Computed values

## trigonal SbAl3As4 in P3m1
PET-OMAD-S (machine-learned potential) results
formation energy: -0.18 eV/atom

## hexagonal Zr-Ag-Sn compound ZrAgSn in P6_3mc
r2SCAN results
formation energy: -0.31 eV/atom

## La2Cu in R-3m
HSE06 results
remark: doubtful: it includes the strain energy of another functional's geometry
formation energy: 0.11 eV/atom

## rhombohedral cadmium platinum fluoride CdPtF6 in R-3
LDA results
formation energy: -2.03 eV/atom

## Li2HfCl6 in P-31m
PET-OMAD-S+D3(BJ) (machine-learned potential) results
formation energy: -1.98 eV/atom

## tetragonal palladium copper gallium phosphide Pd4CuGaP in P4/mmm
r2SCAN+D3(BJ) results
formation energy: -0.50 eV/atom

## rhombohedral AlGaB2N4 in R3m
PET-MAD-S 1.6 (machine-learned potential) results
formation energy: -0.88 eV/atom

## orthorhombic Hg3Cd2S3Se2 in Imm2
HSE06 results
formation energy: -0.47 eV/atom

## hexagonal Zr-Rh-Pd-Al compound Zr3Rh2PdAl3 in P-62m
LDA results
formation energy: -0.87 eV/atom

## orthorhombic lanthanum gallium telluride La2GaTe in Cmcm
BEEF-vdW results
formation energy: -1.07 eV/atom

## trigonal Ba-Sr-In compound Ba2SrIn2 in P-3m1
PBEsol results
formation energy: -0.34 eV/atom

## monoclinic zirconium titanium vanadium silicide ZrTiVSi6 in Cm
PBEsol results
formation energy: -0.43 eV/atom

## CsK3Au2P2 in Pm
LDA results
remark: doubtful: it includes the strain energy of another functional's geometry
formation energy: -0.49 eV/atom

## Ba2TeSe2S in P1
WC results
remark: doubtful: it includes the strain energy of another functional's geometry
formation energy: -1.34 eV/atom

## Zr2C in P-31m
SevenNet-0 (machine-learned potential) results
formation energy: -0.61 eV/atom

## hexagonal nickel copper silicide Ni3CuSi2 in P6/mmm
AM05 results
formation energy: -0.30 eV/atom

## SnSi8C in R3m
BEEF-vdW results
formation energy: 0.30 eV/atom

## tetragonal B3As2Sb in P-4m2
vdW-DF3-opt1 results
formation energy: 0.16 eV/atom

## hexagonal sodium copper sulfide NaCuS in P6_3/mmc
PET-OMat-S (machine-learned potential) results
formation energy: -0.67 eV/atom

## Cu3Ge in I4/mmm
WC results
formation energy: 0.01 eV/atom

## Sr2Cu2SiGe in P-6m2
PBEsol results
formation energy: -0.38 eV/atom

## orthorhombic Hf-Cu-In compound HfCuIn in Immm
PBEsol results
formation energy: -0.14 eV/atom

## tetragonal Sc-Ni-Zn compound Sc2NiZn in P4/mmm
PBEsol results
formation energy: -0.44 eV/atom

## Ti4CoNi7 in P2/m
r2SCAN results
formation energy: -0.33 eV/atom

## Sc3InO in Pm-3m
RPA@r2SCAN results
formation energy: -1.53 eV/atom

## hexagonal lanthanum carbide LaC8 in P6/mmm
r2SCAN results
formation energy: -0.18 eV/atom

## monoclinic titanium molybdenum germanide Ti2MoGe2 in C2/m
HSE06 results
formation energy: -0.23 eV/atom

## hexagonal KClF2 in P6_3/mmc
r2SCAN results
formation energy: -1.82 eV/atom

## KLiZnTe2 in I-4m2
SOGGA results
formation energy: -0.78 eV/atom

## Mg3CuAg2 in P4/mmm
MS-PBEl results
formation energy: -0.22 eV/atom

## Ti4WGa3 in P4/mmm
PBEsol results
formation energy: -0.40 eV/atom

## rhombohedral YCsSeTe in R3m
r2SCAN results
formation energy: -1.82 eV/atom